First-principles data

formula  symmetry  method  min. optical phonon freq. at Γ (imag. as negative) [cm⁻¹]
Ni7Rh  Fm-3m, #225  HSE06  125.3